Crystal, Case, Functional, Remark, E_f (q = +1) [eV], E_f (q = -1) [eV], E_f (q = -2) [eV], E_f (q = -3) [eV]
Ge monovacancy near the interface between GeO2 and Ge(001), "in Ge, 8.4 Å from interface 2, site coordinated by 4 Ge, EF at the Ge VBM, chemical potential referenced to Ge", HISS, one site in one model; not converged with the cell's size; not checked against measurements, 3.92, 4.07, 4.51, 5.30